Simulation summary

[LAK on r2SCAN geometries] amorphous In-Ga-Zn oxide (In:Ga:Zn = 1:1:4), In atom (neighbours O at 2.09, 2.11, 2.11, 2.16 and 2.22 Å; nearest metal Zn at 2.96 Å; 4.81 Å from the defect) at an O vacancy holding one H (charge 0; as H on metal; the missing O was bonded to 1 Ga and 2 Zn; nearest metals Ga at 1.8 Å, Zn at 1.9 Å, Zn at 2.1 Å, Zn at 3.2 Å and Zn at 3.2 Å) (remark: a learned potential made the glass; this form is never the stable one in HSE06): s-projected atomic spin population (PAW sphere) = 0.002 electrons, p contribution to the atom's net spin in its projector augmented-wave (PAW) sphere = 0.002 electrons, local d spin magnetization in the PAW sphere = 0.001 electrons
[r2SCAN+rVV10] α-cristobalite SiO2(101) surface with 2.4 OSi(CH3)3 and 2.4 OH groups per nm², O atom (in C5H2F6O2; bonded to C, and to Si of the surface; accepting an H bond from O) of reacted hexafluoroacetylacetone (enol) (turned into C6H5F6O2 (with CH3 from the slab, on Si)), adsorption density 0.61 nm⁻² (remark: one of several forms of this termination; other products may be lower): O–C bond length = 1.43 Å, r(O_ads–Si_surf) = 1.66 Å, acceptor···H separation in the H bond accepted from O–H = 1.79 Å, perpendicular height above the outermost heavy atom of the adsorbate-free substrate = -0.6 Å
[B2GP-PLYP-D3(BJ)//ωB97X-D3(BJ)] TiF2(NH2)⁻ + F dissociation channel of electron attachment to an isolated TiF3(NH2) molecule (remark: not checked against measurements; a ground state's spin is unsure): thermochemical reaction threshold ΔE(0 K) = 5.39 eV
[r2SCAN on r2SCAN+rVV10 geometries] pristine (0001) facet of α-phase Al2O3, C atom (bonded to 3 H and Al, and to Al of the surface; one of 2 alike) of intact adsorbed AlMe2(OiPr), adsorption density 0.73 nm⁻² (remark: at best metastable, as a reacted form is lower): Bader effective charge of carbon in the ground state = -0.83 e, Bader charge on core-ionised C, counting the hole's positive charge = -1.41 e, core-hole-induced increase in the adsorbate's Bader electron count (overestimates CT) = 0.16, CLS_max − CLS_min for C 1s over like atoms (initial state) = 0.15 eV